Calculated properties

amorphous In-Ga-Zn oxide (In:Ga:Zn = 1:4:1), O atom (bonded to 1 In and 2 Ga; 3.41 Å from the defect) at an O vacancy (charge +2; the missing O was bonded to 2 In and 1 Ga; nearest metals In at 2.3 Å, Ga at 2.7 Å, In at 2.8 Å, Ga at 3.1 Å and Ga at 3.3 Å)
functional: DFT-r2SCAN
remark: such values missed their lab check; a learned potential made the glass
¹⁷O NMR quadrupolar coupling parameter C_Q: 5.73 MHz
asymmetry η<sub>Q</sub> of the quadrupole coupling tensor: 0.67

a-InGaZnO<sub>4</sub> (cooling rate 270 K/ps), O atom (neighbours Ga at 1.84 Å (which has 4 O), Zn at 1.97 Å (4 O), In at 2.08 Å (3 O); 2.93 Å from the defect) at an O vacancy with one H 3.5 Å away (charge -1; as H on metal; the missing O was bonded to 1 In and 3 Zn; the metals nearest to the vacant site are In at 1.6 Å, In at 1.8 Å, Zn at 2.0 Å, Zn at 3.6 Å and In at 3.9 Å)
functional: DFT-r2SCAN
remark: such values missed their lab check; a learned potential made the glass; metals trap two of the electrons, and in HSE06 such forms are almost never as stable as charge +1; includes a lasting rearrangement of the glass
¹⁷O NMR quadrupolar coupling parameter C_Q: 5.02 MHz
asymmetry η<sub>Q</sub> of the quadrupole coupling tensor: 0.53

amorphous In-Ga-Zn-O (In:Ga:Zn = 2:3:1), O atom (bonded to 2 In and 2 Zn; 3.95 Å from the defect) at an O vacancy (charge 0; the missing O was bonded to 1 In, 2 Ga and 1 Zn; nearest metals In at 1.6 Å, Ga at 1.7 Å, Ga at 2.3 Å, Zn at 2.8 Å and Ga at 3.4 Å)
functional: LAK on r2SCAN geometries
remark: such values missed their lab check; a learned potential made the glass
¹⁷O NMR quadrupolar coupling parameter C_Q: 1.31 MHz

amorphous oxide of In and Zn in the atomic ratio 1:3, O atom (bonded to 1 In and 3 Zn; 3.92 Å from the defect) at interstitial H (charge +1; as a hydroxyl; nearest metals Zn at 2.3 Å, Zn at 2.5 Å, Zn at 2.5 Å, Zn at 2.5 Å and In at 2.6 Å)
functional: LAK on r2SCAN geometries
remark: such values missed their lab check; a learned potential made the glass
¹⁷O NMR quadrupolar coupling parameter C_Q: -2.61 MHz

glassy In<sub>2</sub>O<sub>3</sub>, O atom (bonded to 4 In; 2.65 Å from the defect) at interstitial H (charge -1; as H on metal; nearest metals In at 1.9 Å, In at 2.0 Å, In at 2.8 Å, In at 3.0 Å and In at 3.3 Å)
functional: HSE06 on r2SCAN geometries
remark: such values missed their lab check; a learned potential made the glass; usually not the lowest form at this charge
¹⁷O NMR quadrupolar coupling parameter C_Q: 2.60 MHz

amorphous In-Ga-Zn-O (In:Ga:Zn = 4:1:1), O atom (neighbours In at 2.09 Å (which has 5 O), In at 2.10 Å (5 O), In at 2.13 Å (5 O), In at 2.26 Å (5 O); 2.72 Å from the defect) at an O vacancy (charge 0; the missing O was bonded to 3 In and 2 Zn; nearest metals In at 1.5 Å, In at 2.3 Å, In at 2.4 Å, Zn at 2.4 Å and Zn at 2.5 Å)
functional: HSE06 on r2SCAN geometries
remark: such values missed their lab check; a learned potential made the glass
¹⁷O NMR quadrupolar coupling parameter C_Q: 2.95 MHz
asymmetry η<sub>Q</sub> of the quadrupole coupling tensor: 0.20

glassy Ga<sub>2</sub>O<sub>3</sub>, O atom (bonded to 3 Ga; 2.92 Å from the defect) (the higher in coupling of 2 such) at an O vacancy holding two H (charge +2; as one H on metal and a hydroxyl; the missing O was bonded to 3 Ga; nearest metals Ga at 1.8 Å, Ga at 1.9 Å, Ga at 2.3 Å, Ga at 3.0 Å and Ga at 3.7 Å)
functional: HSE06 on r2SCAN geometries
remark: such values missed their lab check; a learned potential made the glass
¹⁷O NMR quadrupolar coupling parameter C_Q: 6.21 MHz

amorphous oxide of Ga and Zn in the atomic ratio 5:1, O atom (bonded to 2 Ga and 2 Zn at 1.90 to 2.10 Å), pristine structure from quench run 8
functional: DFT-r2SCAN
remark: such values missed their lab check; a learned potential made the glass
¹⁷O NMR quadrupolar coupling parameter C_Q: 2.17 MHz
asymmetry η<sub>Q</sub> of the quadrupole coupling tensor: 0.53